Within r2SCAN, the amorphous ZrO₂–CoV interface (remark: a learned potential made the glass; this method failed a lab check: effective work function on HfO₂) is found to have an effective metal work function of 4.111 eV.
La(0001) (P6₃/mmc) on PbSe(111) (Fm3̄m) was studied in r2SCAN+rVV10 (remark: this method failed a lab check: work of separation), where its work of separation W_sep equals 2.12 J/m^2.
Within r2SCAN+rVV10, Cu(111) in contact with WO₃(1̄01) (monoclinic tungsten trioxide type) is found to have an interface distance d_int of 1.44 Å.
Sn(100) in contact with Si₃N₄(0001) (β-silicon nitride structure) was studied in r2SCAN+rVV10 with HSE06 band edges, where its barrier height ΦBn equals 3.79 eV.
AlGaN₂(010) (Pmc2₁) on Ti(101̄1) (P6₃/mmc), which rearranged was studied in r2SCAN+rVV10 (remark: this method missed its lab check), where its film material's bulk static relative permittivity normal to the interface equals 8.62 and its bulk electronic dielectric constant of the film material normal to the interface equals 4.74.
Within r2SCAN+rVV10 with HSE06 band edges, Pnma BiF3(100) on Fm-3m PbS(111) is found to have a barrier height for holes going from BiF₃ to PbS of -3.48 eV.
Within r2SCAN+rVV10, Tl(101̄0) (P6₃/mmc) on SrSiO₃(111̄) (C2/c) (remark: this method failed a lab check: work of separation) is found to have a work of separation W_sep of 0.38 J/m^2.
Within r2SCAN with HSE06 band edges, Ta on CdSe(000-1) (remark: this method failed a lab check: a barrier's change between two contacts on one III–V crystal; this method failed a lab check: a barrier's change between two nitrides or other such compounds on Si or Ge) is found to have a barrier height ΦBn of -0.38 eV and a barrier height ΦBp of 1.80 eV.
Within r2SCAN+rVV10, P63/mmc Tc(10-10) on C2/c Y2SiO5(20-1) is found to have a shortest film–substrate distance of 2.02 Å and an interface dipole potential of 1.60 eV.
Within r2SCAN+rVV10, YCu₅(101̄0) (P6/mmm) on SrNb₆O₁₆(010) (Amm2) (remark: this method failed a lab check: work of separation) is found to have a work of separation W_sep of 2.79 J/m^2.
Within r2SCAN, the amorphous Al₂O₃–crystalline Cu₃Ru interface, interfacial oxygen 4.5 nm⁻² (remark: a learned potential made the glass; this method failed its lab check) is found to have an effective metal work function of 5.693 eV.
Within r2SCAN+rVV10 with HSE06 band edges, the HgCdO₂(100) (C2/m)/CdSe(101̄0) (P6₃mc) heterojunction is found to have a barrier height for holes going from HgCdO₂ to CdSe of -0.78 eV and a barrier height for electrons going from CdSe to HgCdO₂ of -0.39 eV.
the Nb impurity in Ta at T = 900 K was studied in r2SCAN, where its intergranular segregation free energy equals -0.180 eV, its E_seg at the most stable site equals -0.113 eV and its solute-induced volume change ΔV per solute atom equals -0.047 Å^3.
TeO₂(110) (P4₁2₁2) on Tm₂O₂S(0001) (P3̄m1) was studied in r2SCAN+rVV10, where its work of separation W_sep equals 0.76 J/m^2, its shortest film–substrate distance equals 2.23 Å and its interface dipole potential equals -0.32 eV.
the TeO₂(101) (P4₁2₁2)/Ba₃V₂O₈(0001) (R3̄m) heterojunction was studied in r2SCAN+rVV10 with HSE06 band edges, where its barrier height for holes going from TeO₂ to Ba₃V₂O₈ equals 0.29 eV and its barrier height for electrons going from Ba₃V₂O₈ to TeO₂ equals -0.93 eV.
Within HSE06 with spin–orbit coupling, the Si₀.₅Ge₀.₅–Si₀.₃₇₅Ge₀.₆₂₅ heterointerface, (110) orientation, at the in-plane lattice constant of Si₀.₅Ge₀.₅ is found to have a barrier height for electrons going from Si₀.₅Ge₀.₅ to Si₀.₃₇₅Ge₀.₆₂₅ of 0.048 eV, a barrier height for holes going from Si₀.₅Ge₀.₅ to Si₀.₃₇₅Ge₀.₆₂₅ of -0.138 eV, a computed band gap Eg of Si₀.₅Ge₀.₅ of 0.991 eV and a computed band gap Eg of Si₀.₃₇₅Ge₀.₆₂₅ of 0.902 eV.
the Si(111)–Ta₂Ni interface was studied in r2SCAN, where its specific interfacial energy equals 0.17 J/m^2.
Within r2SCAN+rVV10, Rh(110) (Fm3̄m) on SiGe(110) (F4̄3m) (remark: this method failed a lab check: work of separation) is found to have a work of separation W_sep of 4.37 J/m^2.
Within r2SCAN, the Si(001)–Sc₅Si₃ interface, with segregated Ba is found to have a specific interfacial energy of 0.83 J/m^2.
Within HSE06 with spin–orbit coupling, the AlAs₀.₁₈₇₅P₀.₈₁₂₅–Al₀.₅₆₂₅Ga₀.₄₃₇₅P heterointerface, (001) orientation, at the in-plane lattice constant of AlAs₀.₁₈₇₅P₀.₈₁₂₅ is found to have a barrier height for electrons going from AlAs₀.₁₈₇₅P₀.₈₁₂₅ to Al₀.₅₆₂₅Ga₀.₄₃₇₅P of 0.159 eV, a barrier height for holes going from AlAs₀.₁₈₇₅P₀.₈₁₂₅ to Al₀.₅₆₂₅Ga₀.₄₃₇₅P of -0.169 eV, a computed band gap Eg of AlAs₀.₁₈₇₅P₀.₈₁₂₅ of 2.146 eV and a computed band gap Eg of Al₀.₅₆₂₅Ga₀.₄₃₇₅P of 2.136 eV.
Within r2SCAN with HSE06 band edges, the β-Ga₂O₃(010)–WP₂ interface (remark: this method failed its lab check) is found to have a barrier height ΦBn of 0.68 eV and a barrier height ΦBp of 3.51 eV.
Within r2SCAN+rVV10 with HSE06 band edges, Ibam SiSe2(010) on R3m BaTiO3(11-20) is found to have a barrier height for holes going from SiSe₂ to BaTiO₃ of 0.62 eV and a barrier height for electrons going from BaTiO₃ to SiSe₂ of -0.39 eV.
Within r2SCAN+rVV10 with HSE06 band edges, a film of TiRu(111) (Pm3̄m) on Mg₄Nb₂O₉(0001) (P3̄c1) (remark: this method failed a lab check: a barrier's change between two metals on one substrate) is found to have a barrier height ΦBn of 1.05 eV and a barrier height ΦBp of 4.19 eV.
MgF₂(101) (P4₂/mnm) on Rh(111) (Fm3̄m) was studied in r2SCAN+rVV10 (remark: this method missed its lab check), where its film material's bulk static relative permittivity normal to the interface equals 4.72 and its bulk electronic dielectric constant of the film material normal to the interface equals 1.98.
F-43m BN(100) on R-3 BaSnF6(10-10) was studied in r2SCAN+rVV10 with HSE06 band edges, where its barrier height for holes going from BN to BaSnF₆ equals 4.68 eV and its barrier height for electrons going from BaSnF₆ to BN equals 2.72 eV.
Within a dielectric-dependent hybrid with spin–orbit coupling, the BaZr₀.₅Ti₀.₅O₃–K₀.₅Na₀.₅Ta₀.₇₅Nb₀.₂₅O₃ heterointerface, (001) orientation, at the in-plane lattice constant of La₀.₅Y₀.₅ScO₃ (remark: this method failed a lab check: barrier for electrons) is found to have a barrier height for electrons going from BaZr₀.₅Ti₀.₅O₃ to K₀.₅Na₀.₅Ta₀.₇₅Nb₀.₂₅O₃ of -0.670 eV.
Ti₆O(0001) (P3̄1c) on InGaSb₂(100) (P4̄m2) [zincblende (110)] was studied in r2SCAN+rVV10 (remark: this method failed a lab check: work of separation), where its work of separation W_sep equals 2.45 J/m^2.
Within a dielectric-dependent hybrid with spin–orbit coupling, the KSbO₃–Ba₀.₅Pb₀.₅Hf₀.₂₅Ti₀.₇₅O₃ heterointerface, (001) orientation, at the in-plane lattice constant of SrTiO₃ (remark: this method failed a lab check: barrier for electrons) is found to have a barrier height for electrons going from KSbO₃ to Ba₀.₅Pb₀.₅Hf₀.₂₅Ti₀.₇₅O₃ of 2.362 eV.
Within r2SCAN+rVV10, FeCo(110) (Pm3̄m) on SrZrO₃(001) (Pnma) is found to have a shortest film–substrate distance of 2.08 Å and an interface dipole potential of 2.28 eV.
Within r2SCAN+rVV10, BeO(101̄0) (P6₃mc) on Li₃As(101̄0) (P6₃/mmc) is found to have a work of separation W_sep of 0.84 J/m^2, a shortest film–substrate distance of 1.91 Å and an interface dipole potential of 0.24 eV.
Within r2SCAN+rVV10, P63/mmc InGaO3(0001) on Fdd2 Sr3P4(100) is found to have a shortest film–substrate distance of 2.26 Å.
Within HSE06, Sb_Si substitutional impurity at the NiSi₂(111)∥Si(111) interface, type-B orientation (1.95×10¹⁴/cm²) (remark: a nearly equal site gives another shift; a lone dopant may differ; an idealized interface; the same calculation in r2SCAN failed its lab check) is found to have an energy on the substitutional site in the interior of Si relative to the main interface site of 0.77 eV, an energy difference ΔE (substitutional site in the 3rd Si atomic plane minus main interfacial site) of 0.38 eV, an E(Si site, 1st atomic layer of Si) − E(main interface site) of 0.13 eV, an E(Si site, 1st atomic layer of NiSi₂) − E(main interface site) of 0.00 eV and an energy at the Si site in bulk NiSi₂ relative to the main interface site of 1.42 eV.